PBEsol ΔSCF on r²SCAN+rVV10 geometries predicts that an S atom (bonded to O and Si of the surface) of reacted atomic S (turned into HOS (with OH from the slab, on Si)) on alpha-quartz SiO2(0001) bearing 9.7 geminal silanol groups per square nanometer (coverage 0.70 per nm²) (remark: its lab check passed, but had no case like this; other products may be lower) has a S 2p3/2 core ionization energy (relative to the vacuum level of the surface with no adsorbate, calibrated using one experimental peak) of 169.51 eV.

PBEsol ΔSCF on r²SCAN+rVV10 geometries gives an S atom (bonded to H and C, and to Hf of the surface; accepting an H bond from O) of intact adsorbed EtSH on HfO2(001) (monoclinic, hydroxylated, bridging OH at 7.6 nm⁻²) (coverage 0.95 per nm²) (remark: its lab check passed, but had no case like this) a S 2p3/2 core ionization energy (relative to the vacuum level of the surface with no adsorbate, calibrated using one experimental peak) of 168.97 eV.

r²SCAN ΔSCF on r²SCAN+rVV10 geometries predicts that an S atom (in SH; bonded to H, and to 2 In of the surface) of reacted H2S (split into SH (on In) and H (on O)) on clean In2O3(111) (bixbyite, space group Ia-3) (coverage 0.56 per nm²) (remark: its lab check passed, but had no case like this; other products may be lower) has a S 2p3/2 core ionization energy (relative to the vacuum level of the surface with no adsorbate, calibrated using one experimental peak) of 167.36 eV.

r²SCAN ΔSCF on r²SCAN+rVV10 geometries predicts that an S atom (bonded to 2 H, and to Al of the surface; donating 2 H bonds to F) of intact adsorbed H2S on AlN(0001) with 0.75 F per top-layer Al atom (coverage 1.00 per nm²) (remark: its lab check passed, but had no case like this; the slab has an unscreened polarization field; the slab's own field lowers the top's lines by roughly 0.55 eV against the substrate's; a bond of the surface opens) has a S 2p3/2 core ionization energy (relative to the vacuum level of the surface with no adsorbate, calibrated using one experimental peak) of 170.15 eV.